With HSE06 on r2SCAN+rVV10 geometries, we obtain for a free-standing (001) slab of polar orthorhombic (Pca21) HfO2 with 6 cation layers (polar axis c, with 1 × (OH⁻ added on the positive face and H⁺ added on the negative face) per 26 Å² cell) (remark: this method missed its lab check; sensitive to the arrangement of H; the k-mesh can miss a band edge) an ionization energy from the bulk VBM at the positive polar surface of 7.68 eV and an ionisation energy from the bulk band edge (polarisation's negative face) of 7.51 eV. Calculations on a free-standing (101) slab of polar orthorhombic (Pca21) ZrO2 with 6 cation layers (polar axis c, with 1 × (OH⁻ added on the positive face and H⁺ added on the negative face) per 37 Å² cell) with HSE06 on r2SCAN+rVV10 geometries (remark: this method missed its lab check; sensitive to the arrangement of H; the k-mesh can miss a band edge) yield an ionization energy from the bulk VBM at the positive polar surface of 6.95 eV and an ionisation energy from the bulk band edge (polarisation's negative face) of 6.92 eV. With one-shot HSE06 on r2SCAN+rVV10 orbitals and geometries, we obtain for a slab model of the tetragonal Hf0.5Zr0.5O2 (112) surface (P42/nmc, free-standing, 4 cation layers) (indexed on a 3.6 × 3.6 × 5.2 Å cell, Hf and Zr in alternate planes, bare) (remark: not checked against measurements; the film left that phase as it relaxed, and what it became depends on the search; the k-mesh can miss a band edge) a mean IE of the two faces of 6.46 eV, an E_vac − E_CBM averaged over both faces of 1.50 eV and a theoretical band gap (counting any surface states) of 4.96 eV.